Task: estimate the HSE06-D3//r2SCAN+rVV10 result for SiH(NMe2)3 adsorbed on Ge(100)-(2×1), with one OH and one H on each dimer, and every OH on the same side of the row (molecularly adsorbed at 0.78 per nm²) (remark: not checked against measurements; at best metastable, as a reacted form is lower in r2SCAN+rVV10).
Answer: binding energy to the surface (negative if bound) -0.85 eV

Task: estimate the DFT-PBEsol result for a Co monomer on Mg(0001) (remark: the same calculation in r2SCAN+rVV10 missed its lab check on metal adatoms).
Answer: atomic adsorption energy with respect to the isolated atom (negative means binding) -2.883 eV

Q: What does r2SCAN+rVV10//rev-vdW-DF2 give for SiH3SiH2SiH2 adsorbed on Co/Si-terminated CoSi(100) precovered with 1.9 (EtCp) per nm² (1.56 nm² cell) (remark: the same calculation in rev-vdW-DF2 missed its lab check on clean surfaces; the slab's lower magnetic state isn't used)?
A: The formation energy w.r.t. SiH4(g) + H2(g) is -3.57 eV.

Task: estimate the ωB97M-V//r2SCAN+rVV10 result for the reaction O-H* + ZnEt2 → O-ZnEt* + C2H6 (first ligand exchange) on GaAs(110) passivated with OH on Ga and H on As, one on each top-layer atom (in-plane supercell area 1.35 nm²) (remark: r2SCAN+rVV10 missed its lab check on barriers).
Answer: transition-state energy relative to the adsorbed state 0.92 eV, ETS − E(separated reactants) 0.04 eV, reverse barrier from the adsorbed products 1.67 eV and overall barrier height, largest energy difference between any state and a later, higher one, counting desorption 0.92 eV

Task: estimate the DFT-HSE06 result for a Mo-for-Sn substitution in rutile SnO2 (charge +1, spin 1/2, about D2h symmetry, nucleus: Mo with 6 O at 1.94 to 1.99 Å, part of the defect and with the most spin) (remark: transition-metal guests' couplings missed their lab check; the orbital term is left out, and may be large).
Answer: a_iso for molybdenum-95 64.4 MHz and anisotropic ⁹⁵Mo hyperfine constant b (A∥ = a + 2b) 34.4 MHz

Task: estimate the HSE06 ΔSCF on r2SCAN geometries result for the Al–Si complex (Al_{Y}–Si_{Y}) in cubic Y2O3 (charge +1, on the Y site with 6 O at 2.28 Å and the Y site with 6 O at 2.25 to 2.33 Å, atom: Al with 5 O at 1.84 to 2.07 Å, part of the defect) (remark: such values missed their lab check, which had only other elements).
Answer: Al 2p XPS chemical shift vs. Al on the Y site (q = 0) 0.15 eV

Task: estimate the HSE06-D3(BJ) on r2SCAN+rVV10 geometries result for a bilayer of BiTeCl (Cl-Bi-Te from the bottom) on BiTeCl (Te-Bi-Cl from the bottom) in AbC CaB stacking (sites lettered from the bottom, anions in capitals) (remark: not checked against measurements; sensitive to the layer spacing, which this method didn't relax).
Answer: ΔE relative to AbC AbC stacking 119.64 meV per unit cell

Q: What does DFT-r2SCAN give for NbN (Fm-3m) (in tension along [221], other stresses relaxed) (remark: this method missed its lab check; in r2SCAN the structure is unstable, or nearly so, even before it's strained; the functionals may not fail in the same way; earlier instabilities weren't tested)?
A: The ideal tensile strength σ_ideal at the first Cauchy stress maximum is 13.6 GPa and the normalised ideal strength σid/E is 0.068.

Q: What does r2SCAN on r2SCAN+rVV10 geometries give for the reaction Si-OH + CH3OH → Si-OCH3 + H2O of one molecule with one Si-OH bond in amorphous SiO2 with one OH group to six Si (modelled as Si36O75H6) (at one 1.61 Å bond picked as typical, with the attacked Si bonded to 4 O, and the leaving O to 1 H and 1 Si at an angle of 123° to the bond) (remark: not checked against measurements; the glass is a bond-switching model; other bonds change too)?
A: The energy of the pre-reaction complex relative to the gas-phase molecule and the bare glass is -0.36 eV.

Task: estimate the r2SCAN with semicore states result for a Ga atom (bonded to 4 O at 1.82 to 1.92 Å) (the lower in coupling of 2 such) in Ga-Zn-O in the amorphous phase (Ga:Zn at. ratio 1:2) (pristine structure from quench run 6) (remark: such values missed their lab check; a learned potential made the glass).
Answer: ⁷¹Ga quadrupolar coupling constant C_Q -15.6 MHz

Task: estimate the LAK on r2SCAN geometries result for an O atom (bonded to 1 In, 1 Ga and 1 Zn; 3.05 Å from the defect) at an O vacancy (charge +2; the missing O was bonded to 1 In, 1 Ga and 1 Zn; nearest metals Zn at 2.4 Å, Ga at 2.8 Å, In at 2.9 Å, Ga at 3.1 Å and Ga at 3.2 Å) in amorphous In-Ga-Zn-O (In:Ga:Zn = 1:2:1) (remark: such values missed their lab check; a learned potential made the glass).
Answer: oxygen-17 quadrupolar coupling C_Q 5.47 MHz

Q: What does RPBE on r2SCAN geometries give for Cd on N's site in Ta4N3 (I4/mmm) (vacancy-ordered rock-salt structure, the lowest of the inequivalent sites) (remark: not checked against measurements)?
A: The solution energy of Cd relative to bulk Cd and N2 is 9.18 eV.